| Formula | System | Theory | Remark | ¹⁷O C_Q [MHz] |
|---|---|---|---|---|
| amorphous InGaZnO$_4$ generated with a cooling rate of 3 K/ps | O atom (bonded to 1 In and 3 Zn at 1.92 to 2.36 Å), melt-quench model no. 1, without defects | LAK on r²SCAN geometries | such values missed their lab check; a learned potential made the glass | -2.27 |